Within r²SCAN and HSE06, orthorhombic LuCuB5O10 [Ibam] is found to have an electronic permittivity of 2.99, an ionic permittivity of 3.97, a refractive index of 1.73, a birefringence of 0.132, a reflectance below the gap of 0.071 and an electronic polarisability of 15.7 Å³ per formula unit. Within HSE06, tetragonal Ba2SrHf2O7 [I4/mmm] is found to have an electronic permittivity of 3.87, a refractive index of 1.97, a birefringence of 0.009, a reflectance below the gap of 0.106 and an electronic polarisability of 21.8 Å³ per formula unit. Within r²SCAN+U and HSE06, orthorhombic FeGe2O4 [Imma] (remark: has imaginary modes) is found to have an electronic permittivity of 5.11, a refractive index of 2.26, a birefringence of 0.020, a reflectance below the gap of 0.150, an electronic polarisability of 11.4 Å³ per formula unit and a highest polar longitudinal frequency of 688 cm-1. orthorhombic PON [I2_12_12_1] was studied in r2SCAN, where its electronic permittivity equals 3.04, its ionic permittivity equals 2.93, its refractive index equals 1.74, its birefringence equals 0.138, its reflectance below the gap equals 0.073 and its electronic polarisability equals 3.61 Å³ per formula unit.